Compound & Symmetry & Case & Theory & Remark & Result \\
\hline
hydroxylated monoclinic HfO2(-111), with 2.3 terminal OH and 2.3 bridging OH per nm² & - & band of the rock of CH2 bonded to C and Ga (3 modes per cell) at the reacting site after the step O-H* + GaEt3 → O-GaEt2* + C2H6, 1.3 nm² cell & PBEsol & such values missed their lab check in r2SCAN+rVV10; the product may have lower forms & harmonic wavenumber (intensity-weighted mean) 626 cm-1 \\
α-cristobalite SiO2(101) slab bearing 4.9 single silanols (≡Si-OH) per square nanometer of surface & - & band of the torsion of OH bonded to Si (the lower in wavenumber of 2 such; one mode per cell) at the reacting site after the step O-Ru(C5H5)(CO)2* + H2O → O-Ru(OH)(CO)2* + CpH (earlier: RuCpEt(CO)2 binds at O-H and loses Et as C2H6), 1.6 nm² supercell & r2SCAN+rVV10 & the product may have lower forms; less sure, as it couples to atoms that were held & share of the named motion in the band 72 % \\
aqueous cleavage of the Si-O bond of Si(OH)2-O in the ring Si(OH)2O(SiH2O)4 (a cluster model of SiO2) by OH⁻ with N(CH3)4⁺ & - & associative route in 1 M pre-associated etchant with 3 extra explicit solvent waters & LC-ωPBE-D3(BJ)/SMD//B3LYP-D4 & this method missed its lab check & Gibbs energy of the reactant complex relative to the separated reactants (25 °C) -35.5 kJ/mol; Gibbs energy of the first transition state relative to the separated reactants (Si-O forms and H transfer, 25 °C) 35.0 kJ/mol; Gibbs energy of the intermediate relative to the separated reactants (adduct, 25 °C) -11.1 kJ/mol; Gibbs energy of the second transition state relative to the separated reactants (Si-O breaks, 25 °C) 15.8 kJ/mol; Gibbs energy of the product complex relative to the separated reactants (25 °C) -30.3 kJ/mol \\
substitutional Hf atom in the top layer of Mo(111) & - & - & BEEF-vdW on rescaled rev-vdW-DF2 geometries & the same calculation in rev-vdW-DF2 missed its lab check on pure metals & substitution energy (Hf taken from solid Hf, Mo returned to solid Mo) -0.72 eV; segregation energy (from the like site 5.2 Å deep, negative if this site is favored) -0.59 eV \\
Al diffusion along the coincidence interface of Ru(0001) with O-terminated α-quartz SiO2(0001) & - & 13:4 coincidence cell, rotation angle 13.9°, SiO2 strained by -0.9% and -0.9% & PBEsol & the same calculation in r2SCAN missed its lab check; an idealized interface & energy of the substitutional Al above the most stable state of Al there 1.04 eV; energy of the Al interstitial or interstitialcy above the most stable state of Al there 0.00 eV \\
amorphous In-Ga-O with In:Ga = 3:1 & - & O atom (bonded to 4 In; 3.83 Å from the defect) at an O vacancy holding two H (charge +2; as one H on metal and a hydroxyl; the missing O was bonded to 2 In and 2 Ga; nearest metals Ga at 1.8 Å, In at 2.4 Å, Ga at 2.4 Å, In at 2.4 Å and Ga at 3.4 Å) & HSE06 on r2SCAN geometries & such values missed their lab check; a learned potential made the glass & quadrupole coupling C_Q of ¹⁷O -2.58 MHz \\
4H-carborundum & - & P–O defect pair (P_C–O_i), 4H polytype, charge 0, spin 1/2, on the quasi-cubic site of C, about C1 symmetry, nucleus: C with 4 Si at 1.87 to 1.89 Å, 4.44 Å from the atom with the most spin & PBEsol on HSE06 geometries & this charge is never the stable one; probably depends on the cell's size; sensitive to the k-mesh & isotropic ¹³C hyperfine coupling a 32.7 MHz; axial ¹³C hyperfine coupling b (A∥ = a + 2b) 0.48 MHz; net spin on the atom (in its Voronoi cell) 0.011 electrons \\
the reaction Ir(acac)(CO)* → Ir(acac)* + CO* on Ir(100) & - & acac: acetylacetonate & RPBE//rev-vdW-DF2 & this method puts whole depositions too far uphill & reaction energy (each species adsorbed separately) -0.15 eV \\
Σ3 (112)[1-10] symmetric tilt CSL boundary in CsCl-type IrAl with Al substituted by Cl & - & Al substitutional site, 1.3 Å off the boundary plane, 1 solute/0.88 nm² & r2SCAN & not checked against measurements & segregation energy from a substitutional site in bulk IrAl (negative if bound) -1.12 eV \\
SiH2N(CH3)2(ads) → N(CH3)2(ads) + SiH2(ads) on NiSi(010) (Ni–Si termination, axis order b < a < c) & - & - & harmonic transition-state theory on RPBE//rev-vdW-DF2 & - & log10 of the forward rate constant in s⁻¹ (200 °C) 11.3; log10 of the forward rate constant in s⁻¹ (300 °C) 11.6; log10 of the forward rate constant in s⁻¹ (400 °C) 11.8; log10 of the backward rate constant in s⁻¹ (300 °C, per site at unit coverages) 10.0 \\
heavily tin-doped InAs (F-43m, 1.1×10²¹ dopant atoms/cm³ on 6.25% of the arsenic sites) & - & periodic dopant array, charge state q = 0, cell fixed to the undoped r2SCAN+rVV10 lattice, no SOC & HSE06 on r2SCAN geometries & not checked against measurements & shift on doping of the lowest level into which the valence band edge splits -0.617 eV; spectral weight of the lowest level into which the valence band edge splits 17 %; shift on doping of the second-lowest level into which the valence band edge splits 0.318 eV; spectral weight of the second-lowest level into which the valence band edge splits 81 % \\
wurtzite GaN & P63mc & Fe on Ga's site next to Li on Ga's site, charge +1, spin 3, about Cs symmetry, nucleus: Ga with 4 N at 1.93 to 1.96 Å, 3.2 Å from the atom with the most spin, mean of 2 alike, the lower in isotropic coupling's size of 2 such & DD-PBE0 on HSE06 geometries & may be spin-contaminated & quadrupole coupling eQVzz/h of ⁶⁹Ga 13.9 MHz; net spin on the atom (in its Voronoi cell) 0.007 electrons \\